Calculated properties

| formula | symmetry | system | theory | remark | result |
|---|---|---|---|---|---|
| Ca2MgSe3 | P-3m1 | - | DFT-PBEsol | - | average volume per atom 23.6 Å3/atom |
| AlBP₂ | P3m1 | +1% uniaxial strain parallel to [112̄0] | PBEsol+D3(BJ) | - | energy relative to the unstrained structure 0.837 meV per atom; uniaxial stress (+ tensile, − compressive) 1.844 GPa |
| lanthanum platinum silicide (LaPtSi) | I4₁md | - | PET-OMat-S (machine-learned potential) | - | average volume per atom 22.4 Å3/atom |
| hafnium titanium telluride (HfTiTe₄) | P2/m | at 3 GPa | HSE06+D3(BJ) | without LO-TO splitting | maximum zone-center phonon frequency (no LO-TO splitting) 293 cm^-1 |